At the HSE06 hybrid DFT level, Sc substituting for Hf adjacent to N substituting for O (Sc_Hf–N_O) in HfZrO4 (space group Pc) (polar orthorhombic phase, Hf and Zr in alternate (001) planes, charge +1, spin 1/2, on the O site with 2 Hf and 1 Zr at a mean 2.11 Å, about C1 symmetry, nucleus: Zr with 7 O at 2.04 to 2.44 Å, 3.25 Å from the atom with the most spin) (remark: the isotropic part is numerically unsure by about 3 MHz; the isotropic part lacks core polarization) shows a smallest-magnitude principal value of the ⁹¹Zr hyperfine tensor of -11.1 MHz, a zirconium-91 principal hyperfine coupling (intermediate in magnitude) of -11.3 MHz and a zirconium-91 principal hyperfine coupling (largest in magnitude) of -17.4 MHz. At the HSE06 hybrid DFT level, W substituting for Zr (W_Zr) in monoclinic ZrO2 (space group P21/c) (charge 0, spin 1, about C1 symmetry, nucleus: Zr with 7 O at 2.06 to 2.26 Å, 3.45 Å from the atom with the most spin) (remark: hardly checked against measurements for such a metal; the isotropic part is numerically unsure by about 3 MHz; the isotropic part lacks core polarization) shows a smallest-magnitude principal value of the ⁹¹Zr hyperfine tensor of -4.62 MHz, a zirconium-91 principal hyperfine coupling (intermediate in magnitude) of -5.22 MHz and a zirconium-91 principal hyperfine coupling (largest in magnitude) of -6.00 MHz.